DFT results

- Sc2TeS [R3m]: DFT (r2SCAN) lattice parameter a 3.814 Å, unit-cell edge length c 20.20 Å, volumetric mass density 4.886 g cm⁻³, mean nearest-neighbour distance 2.679 Å, mean bond length at the S site for 6-fold coordination 2.599 Å